Computed values

gaseous PbF3, name: lead trifluoride by binary-encounter-Bethe (BEB) theory on Hartree-Fock orbitals with an ωB97M-V threshold (remark: not checked against measurements; too low, as an outer core shell is left out) -> total electron impact ionisation cross-section at 12 eV 0.00529 Å², total electron impact ionisation cross-section at 15 eV 0.117 Å², total electron impact ionisation cross-section at 20 eV 0.823 Å², total electron impact ionisation cross-section at 30 eV 2.70 Å², total electron impact ionisation cross-section at 50 eV 4.66 Å², total electron impact ionisation cross-section at 70 eV 5.47 Å²
gaseous SnFBr3, name: tribromofluorotin by binary-encounter-Bethe (BEB) theory on Hartree-Fock orbitals with an ωB97M-V threshold (remark: not checked against measurements) -> total electron impact ionisation cross-section at 12 eV 0.0919 Å², total electron impact ionisation cross-section at 15 eV 1.99 Å², total electron impact ionisation cross-section at 20 eV 5.68 Å², total electron impact ionisation cross-section at 30 eV 10.4 Å², total electron impact ionisation cross-section at 50 eV 14.0 Å², total electron impact ionisation cross-section at 70 eV 14.6 Å²
gaseous [GaH3]2, name: gallium trihydride dimer by binary-encounter-Bethe (BEB) theory on Hartree-Fock orbitals with an ωB97M-V threshold (remark: not checked against measurements) -> total electron impact ionisation cross-section at 12 eV 0.107 Å², total electron impact ionisation cross-section at 15 eV 1.23 Å², total electron impact ionisation cross-section at 20 eV 3.23 Å², total electron impact ionisation cross-section at 30 eV 5.83 Å², total electron impact ionisation cross-section at 50 eV 7.75 Å², total electron impact ionisation cross-section at 70 eV 8.09 Å²
gaseous GeH3Et, name: ethylgermane by binary-encounter-Bethe (BEB) theory on Hartree-Fock orbitals with an ωB97M-V threshold (remark: not checked against measurements) -> total electron impact ionisation cross-section at 12 eV 0.202 Å², total electron impact ionisation cross-section at 15 eV 1.32 Å², total electron impact ionisation cross-section at 20 eV 3.74 Å², total electron impact ionisation cross-section at 30 eV 7.19 Å², total electron impact ionisation cross-section at 50 eV 9.73 Å², total electron impact ionisation cross-section at 70 eV 10.1 Å²
gaseous Ge(CH2tBu)Cl3, name: trichloro(neopentyl)germane by binary-encounter-Bethe (BEB) theory on Hartree-Fock orbitals with an ωB97M-V threshold (remark: not checked against measurements) -> total electron impact ionisation cross-section at 12 eV 0.159 Å², total electron impact ionisation cross-section at 15 eV 1.97 Å², total electron impact ionisation cross-section at 20 eV 7.55 Å², total electron impact ionisation cross-section at 30 eV 15.8 Å², total electron impact ionisation cross-section at 50 eV 22.7 Å², total electron impact ionisation cross-section at 70 eV 24.1 Å²
gaseous IF2, name: iodine difluoride by binary-encounter-Bethe (BEB) theory on Hartree-Fock orbitals with an ωB97M-V threshold (remark: not checked against measurements) -> total electron impact ionisation cross-section at 12 eV 0.0484 Å², total electron impact ionisation cross-section at 15 eV 0.422 Å², total electron impact ionisation cross-section at 20 eV 1.37 Å², total electron impact ionisation cross-section at 30 eV 3.23 Å², total electron impact ionisation cross-section at 50 eV 5.05 Å², total electron impact ionisation cross-section at 70 eV 5.69 Å²
gaseous CuF(NH2), name: amidofluorocopper by binary-encounter-Bethe (BEB) theory on Hartree-Fock orbitals with an ωB97M-V threshold (remark: not checked against measurements; Hartree-Fock's electronic state may differ from DFT's) -> total electron impact ionisation cross-section at 12 eV 0.0538 Å², total electron impact ionisation cross-section at 15 eV 0.354 Å², total electron impact ionisation cross-section at 20 eV 1.25 Å², total electron impact ionisation cross-section at 30 eV 2.93 Å², total electron impact ionisation cross-section at 50 eV 4.81 Å², total electron impact ionisation cross-section at 70 eV 5.66 Å²
gaseous AlMeF2, name: difluoro(methyl)aluminium by binary-encounter-Bethe (BEB) theory on Hartree-Fock orbitals with an ωB97M-V threshold (remark: not checked against measurements) -> total electron impact ionisation cross-section at 12 eV 0.00119 Å², total electron impact ionisation cross-section at 15 eV 0.276 Å², total electron impact ionisation cross-section at 20 eV 1.44 Å², total electron impact ionisation cross-section at 30 eV 3.77 Å², total electron impact ionisation cross-section at 50 eV 5.97 Å², total electron impact ionisation cross-section at 70 eV 6.70 Å²
gaseous SiOI2, name: diiodooxosilicon by binary-encounter-Bethe (BEB) theory on Hartree-Fock orbitals with an ωB97M-V threshold (remark: not checked against measurements) -> total electron impact ionisation cross-section at 12 eV 0.518 Å², total electron impact ionisation cross-section at 15 eV 2.60 Å², total electron impact ionisation cross-section at 20 eV 5.96 Å², total electron impact ionisation cross-section at 30 eV 10.0 Å², total electron impact ionisation cross-section at 50 eV 12.8 Å², total electron impact ionisation cross-section at 70 eV 13.1 Å²
gaseous Nb(O)Me3, name: trimethyloxoniobium by binary-encounter-Bethe (BEB) theory on Hartree-Fock orbitals with an ωB97M-V threshold (remark: not checked against measurements; Hartree-Fock's electronic state may differ from DFT's) -> total electron impact ionisation cross-section at 12 eV 0.457 Å², total electron impact ionisation cross-section at 15 eV 1.65 Å², total electron impact ionisation cross-section at 20 eV 5.10 Å², total electron impact ionisation cross-section at 30 eV 9.81 Å², total electron impact ionisation cross-section at 50 eV 13.7 Å², total electron impact ionisation cross-section at 70 eV 14.6 Å²
gaseous WOCl4(OMe2), name: tetrachloro(dimethyl ether)oxotungsten by binary-encounter-Bethe (BEB) theory on Hartree-Fock orbitals with an ωB97M-V threshold (remark: not checked against measurements; Hartree-Fock's electronic state may differ from DFT's) -> total electron impact ionisation cross-section at 12 eV 0.152 Å², total electron impact ionisation cross-section at 15 eV 1.86 Å², total electron impact ionisation cross-section at 20 eV 6.85 Å², total electron impact ionisation cross-section at 30 eV 14.6 Å², total electron impact ionisation cross-section at 50 eV 21.4 Å², total electron impact ionisation cross-section at 70 eV 23.1 Å²
gaseous ScCl3(SMe2), name: trichloro(dimethyl sulfide)scandium by binary-encounter-Bethe (BEB) theory on Hartree-Fock orbitals with an ωB97M-V threshold (remark: not checked against measurements; Hartree-Fock's electronic state may differ from DFT's) -> total electron impact ionisation cross-section at 12 eV 0.185 Å², total electron impact ionisation cross-section at 15 eV 2.57 Å², total electron impact ionisation cross-section at 20 eV 7.58 Å², total electron impact ionisation cross-section at 30 eV 14.4 Å², total electron impact ionisation cross-section at 50 eV 19.9 Å², total electron impact ionisation cross-section at 70 eV 20.9 Å²
gaseous Zn(SiCl3)Cl, name: chloro(trichlorosilyl)zinc by binary-encounter-Bethe (BEB) theory on Hartree-Fock orbitals with an ωB97M-V threshold (remark: not checked against measurements) -> total electron impact ionisation cross-section at 12 eV 0.201 Å², total electron impact ionisation cross-section at 15 eV 1.82 Å², total electron impact ionisation cross-section at 20 eV 5.95 Å², total electron impact ionisation cross-section at 30 eV 11.5 Å², total electron impact ionisation cross-section at 50 eV 16.0 Å², total electron impact ionisation cross-section at 70 eV 16.9 Å²
gaseous HfCl3(NSi2H6), name: trichloro(disilylamido)hafnium by binary-encounter-Bethe (BEB) theory on Hartree-Fock orbitals with an ωB97M-V threshold (remark: not checked against measurements; Hartree-Fock's electronic state may differ from DFT's) -> total electron impact ionisation cross-section at 12 eV 0.218 Å², total electron impact ionisation cross-section at 15 eV 2.05 Å², total electron impact ionisation cross-section at 20 eV 7.53 Å², total electron impact ionisation cross-section at 30 eV 14.9 Å², total electron impact ionisation cross-section at 50 eV 20.5 Å², total electron impact ionisation cross-section at 70 eV 21.6 Å²
gaseous SnFCl2, name: dichlorofluorotin by binary-encounter-Bethe (BEB) theory on Hartree-Fock orbitals with an ωB97M-V threshold (remark: not checked against measurements) -> total electron impact ionisation cross-section at 12 eV 0.162 Å², total electron impact ionisation cross-section at 15 eV 0.974 Å², total electron impact ionisation cross-section at 20 eV 3.30 Å², total electron impact ionisation cross-section at 30 eV 6.60 Å², total electron impact ionisation cross-section at 50 eV 9.33 Å², total electron impact ionisation cross-section at 70 eV 9.93 Å²
gaseous ZnH2, name: zinc dihydride by binary-encounter-Bethe (BEB) theory on Hartree-Fock orbitals with an ωB97M-V threshold (remark: not checked against measurements) -> total electron impact ionisation cross-section at 12 eV 0.171 Å², total electron impact ionisation cross-section at 15 eV 0.798 Å², total electron impact ionisation cross-section at 20 eV 1.71 Å², total electron impact ionisation cross-section at 30 eV 2.86 Å², total electron impact ionisation cross-section at 50 eV 3.71 Å², total electron impact ionisation cross-section at 70 eV 3.86 Å²
gaseous [InCl3]2, name: indium trichloride dimer by binary-encounter-Bethe (BEB) theory on Hartree-Fock orbitals with an ωB97M-V threshold (remark: not checked against measurements) -> total electron impact ionisation cross-section at 12 eV 0.0698 Å², total electron impact ionisation cross-section at 15 eV 2.26 Å², total electron impact ionisation cross-section at 20 eV 8.04 Å², total electron impact ionisation cross-section at 30 eV 15.6 Å², total electron impact ionisation cross-section at 50 eV 22.1 Å², total electron impact ionisation cross-section at 70 eV 23.6 Å²
gaseous GeEtCl3, name: trichloro(ethyl)germane by binary-encounter-Bethe (BEB) theory on Hartree-Fock orbitals with an ωB97M-V threshold (remark: not checked against measurements) -> total electron impact ionisation cross-section at 12 eV 0.112 Å², total electron impact ionisation cross-section at 15 eV 1.49 Å², total electron impact ionisation cross-section at 20 eV 5.53 Å², total electron impact ionisation cross-section at 30 eV 11.3 Å², total electron impact ionisation cross-section at 50 eV 16.0 Å², total electron impact ionisation cross-section at 70 eV 16.9 Å²
gaseous AlH3(PH3), name: trihydrido(phosphine)aluminium by binary-encounter-Bethe (BEB) theory on Hartree-Fock orbitals with an ωB97M-V threshold (remark: not checked against measurements) -> total electron impact ionisation cross-section at 12 eV 0.710 Å², total electron impact ionisation cross-section at 15 eV 2.18 Å², total electron impact ionisation cross-section at 20 eV 4.69 Å², total electron impact ionisation cross-section at 30 eV 7.69 Å², total electron impact ionisation cross-section at 50 eV 9.38 Å², total electron impact ionisation cross-section at 70 eV 9.30 Å²
gaseous HfCl4(NMe3), name: tetrachloro(trimethylamine)hafnium by binary-encounter-Bethe (BEB) theory on Hartree-Fock orbitals with an ωB97M-V threshold (remark: not checked against measurements; Hartree-Fock's electronic state may differ from DFT's) -> total electron impact ionisation cross-section at 12 eV 0.332 Å², total electron impact ionisation cross-section at 15 eV 2.53 Å², total electron impact ionisation cross-section at 20 eV 8.48 Å², total electron impact ionisation cross-section at 30 eV 16.9 Å², total electron impact ionisation cross-section at 50 eV 23.9 Å², total electron impact ionisation cross-section at 70 eV 25.4 Å²
gaseous GeF4(py), name: tetrafluoro(pyridine)germanium by binary-encounter-Bethe (BEB) theory on Hartree-Fock orbitals with an ωB97M-V threshold (remark: not checked against measurements) -> total electron impact ionisation cross-section at 12 eV 0.136 Å², total electron impact ionisation cross-section at 15 eV 0.778 Å², total electron impact ionisation cross-section at 20 eV 2.92 Å², total electron impact ionisation cross-section at 30 eV 8.10 Å², total electron impact ionisation cross-section at 50 eV 13.6 Å², total electron impact ionisation cross-section at 70 eV 15.6 Å²
gaseous WOF4(OMe2), name: (dimethyl ether)tetrafluorooxotungsten by binary-encounter-Bethe (BEB) theory on Hartree-Fock orbitals with an ωB97M-V threshold (remark: not checked against measurements; Hartree-Fock's electronic state may differ from DFT's) -> total electron impact ionisation cross-section at 12 eV 0.0335 Å², total electron impact ionisation cross-section at 15 eV 0.250 Å², total electron impact ionisation cross-section at 20 eV 1.87 Å², total electron impact ionisation cross-section at 30 eV 6.53 Å², total electron impact ionisation cross-section at 50 eV 11.6 Å², total electron impact ionisation cross-section at 70 eV 13.6 Å²
gaseous AcOH, name: acetic acid by binary-encounter-Bethe (BEB) theory on Hartree-Fock orbitals with an ωB97M-V threshold (remark: not checked against measurements) -> total electron impact ionisation cross-section at 12 eV 0.0864 Å², total electron impact ionisation cross-section at 15 eV 0.387 Å², total electron impact ionisation cross-section at 20 eV 1.54 Å², total electron impact ionisation cross-section at 30 eV 3.88 Å², total electron impact ionisation cross-section at 50 eV 6.23 Å², total electron impact ionisation cross-section at 70 eV 7.03 Å²
gaseous [TaCl5]2, name: tantalum pentachloride dimer by binary-encounter-Bethe (BEB) theory on Hartree-Fock orbitals with an ωB97M-V threshold (remark: not checked against measurements; Hartree-Fock's electronic state may differ from DFT's) -> total electron impact ionisation cross-section at 12 eV 0.321 Å², total electron impact ionisation cross-section at 15 eV 2.94 Å², total electron impact ionisation cross-section at 20 eV 11.6 Å², total electron impact ionisation cross-section at 30 eV 23.7 Å², total electron impact ionisation cross-section at 50 eV 33.6 Å², total electron impact ionisation cross-section at 70 eV 35.7 Å²